Simulation summary

| Formula | Space group | Theory | Remark | v$_{t}$ (polycrystal) [km/s] | θ$_{D}$ from the mean sound velocity [K] |
|---|---|---|---|---|---|
| KAgO$_{2}$ | C2/m | PBEsol+D3 | doubtful: it relaxed to a cell whose proportions differ from the given one's by over 8% | 2.200 | 295.3 |
| YTeF | Cmcm | r2SCAN | - | 2.193 | 249.3 |
| Ta$_{3}$NbAs$_{4}$ | C2 | PBEsol | - | 2.977 | 383.0 |
| InAlPAs | Pmm2 | PBEsol | - | 2.855 | 328.5 |
| CsRbK$_{2}$Br$_{4}$ | P2/m | PBEsol | - | 1.464 | 143.1 |
| Be4SeO3 | P-43m | PET-OMat-S (machine-learned potential) | - | 4.551 | 715.7 |
| ScGaIn$_{2}$S$_{6}$ | Pm | r2SCAN | - | 2.179 | 249.0 |
| Sc$_{2}$Co$_{5}$IrB$_{4}$ | Cmmm | PBEsol | - | 4.024 | 610.3 |
| MgIr3 | Imm2 | HSE06 | - | 2.873 | 393.6 |
| CaHg$_{3}$F$_{8}$ | Pm$\bar{3}$m | LDA | - | 1.908 | 270.1 |
| Pb$_{3}$CdSSe$_{3}$ | Cm | PBEsol | - | 1.753 | 196.8 |
| Fe4AlGe3 | Im-3m | MACE-MPA-0 (machine-learned potential) | - | 3.254 | 477.8 |
| MnCuF$_{6}$ | R$\bar{3}$ | PBEsol | not the ground state | 2.263 | 329.5 |
| MnZnCo$_{2}$Se$_{4}$ | P$\bar{4}$2m | MACE-MPA-0 (machine-learned potential) | doubtful: it relaxed to a cell whose proportions differ from the given one's by over 8% | 1.662 | 200.8 |
| Cu2MnTiS2Se2 | Fmm2 | PBEsol | not the ground state | 1.791 | 222.7 |
| ordered In0.25Ga0.25Al0.5P | Amm2, No. 38 | PBEsol | - | 3.497 | 416.7 |
| Ni$_{3}$CuPt$_{2}$ | C2/m | EAM (force field) | - | 2.043 | 299.9 |
| LaCo$_{2}$PtAl$_{2}$ | Cccm | PBEsol | - | 2.961 | 389.7 |
| Zn$_{3}$AsI$_{3}$ | Pm | PBEsol | - | 1.653 | 175.9 |
| Ag$_{2}$HgSiSTe$_{3}$ | Cm | PBEsol | - | 1.343 | 147.8 |
| Sr$_{2}$AgAu$_{3}$Al$_{6}$ | P$\bar{6}$m2 | PET-OMAD-S (machine-learned potential) | - | 2.435 | 299.7 |
| LaLuNi$_{6}$Cu$_{4}$ | P6/mmm | PBEsol | - | 2.685 | 373.8 |
| Na$_{4}$H$_{2}$O$_{2}$BrCl | Pm | SevenNet-0 (machine-learned potential) | - | 1.865 | 243.7 |
| ordered Rb0.25K0.75IBr0.5Cl0.5 | P1, No. 1 | PBEsol | - | 1.143 | 112.4 |
| Nb$_{2}$Mn$_{3}$Sn | R$\bar{3}$m | PBEsol | - | 3.113 | 425.1 |
| CsKRb$_{3}$F$_{5}$ | Cm | PET-MAD-S 1.6+D3(BJ) (machine-learned potential) | - | 1.835 | 217.9 |
| Y$_{6}$Cr$_{2}$InN$_{3}$ | C2/m | MACE-MPA-0 (machine-learned potential) | not the ground state | 2.397 | 291.9 |
| Ti$_{2}$Sn$_{2}$Te$_{3}$SSe$_{4}$ | P1 | MACE-MPA-0 (machine-learned potential) | - | 1.221 | 123.7 |
| Zr$_{8}$CoNi$_{3}$ | P422 | PET-OMat-S (machine-learned potential) | - | 1.696 | 216.7 |
| AgGeSiAsP$_{2}$ | P1 | SevenNet-0 (machine-learned potential) | doubtful: it relaxed to a cell whose proportions differ from the given one's by over 8% | 1.999 | 240.8 |
| Ta$_{5}$Fe | P4/mmm | HSEsol | - | 2.006 | 262.9 |
| TaNbNi | Ima2 | HISS | - | 2.683 | 360.5 |